First-principles data

PdCoOS [R3m] / SevenNet-l3i5 (machine-learned potential) / G_Hill 33.03 GPa / VRH-averaged elastic modulus E 91.95 GPa / second-order elastic constant C11 161.8 GPa / second-order elastic constant C12 114.1 GPa / second-order elastic constant C13 87.37 GPa / second-order elastic constant C33 459.7 GPa
YCu2InO4 [C2/m] / MACE-MPA-0 (machine-learned potential) / G_Hill 31.84 GPa / VRH-averaged elastic modulus E 87.34 GPa / VRH Poisson's ratio 0.371 / aggregate compressional wave velocity VP 5.371 km s⁻¹ / transverse sound velocity vt of the polycrystalline aggregate 2.429 km s⁻¹ / Debye temperature (elastic) 329.3 K
Ga5NP3As [Cm] / GFN1-xTB (tight binding) / G_Hill 37.95 GPa / VRH-averaged elastic modulus E 96.09 GPa
zinc blende SiGe [F-43m] / PBEsol / G_Hill 57.31 GPa / VRH-averaged elastic modulus E 139.6 GPa / total-energy difference E − E_P3m1 -5.06 meV atom⁻¹
beta-molybdenum disilicide / BLYP / G_Hill 120.6 GPa / VRH-averaged elastic modulus E 291.7 GPa / second-order elastic constant C11 319.4 GPa / second-order elastic constant C12 57.07 GPa / second-order elastic constant C13 105.2 GPa / second-order elastic constant C33 337.9 GPa [lab value: MoSi2 (I4/mmm): Young's modulus 407 GPa (ceramic, 5% porosity); MoSi2 (tetragonal, I4/mmm): shear modulus 164.8 GPa (sample density 5.991 g/cm3, about 96% dense)]
Pb3Mg2S4Se [R3m] / MACE-MPA-0 (machine-learned potential) / G_Hill 26.50 GPa / VRH-averaged elastic modulus E 68.44 GPa / VRH Poisson's ratio 0.291 / aggregate compressional wave velocity VP 3.846 km s⁻¹ / transverse sound velocity vt of the polycrystalline aggregate 2.088 km s⁻¹ / Debye temperature (elastic) 240.6 K
Ga2AsSb [P3m1] / PET-OMat-S+D3(BJ) (machine-learned potential) / G_Hill 31.33 GPa / VRH-averaged elastic modulus E 79.28 GPa / second-order elastic constant C11 102.1 GPa / second-order elastic constant C12 35.64 GPa / second-order elastic constant C13 29.36 GPa / second-order elastic constant C33 113.4 GPa
CdGaAlSe4 [I-4] / SevenNet-0 (machine-learned potential) / G_Hill 15.41 GPa / VRH-averaged elastic modulus E 39.13 GPa / second-order elastic constant C11 39.75 GPa / second-order elastic constant C12 19.95 GPa / second-order elastic constant C13 23.12 GPa / second-order elastic constant C33 43.31 GPa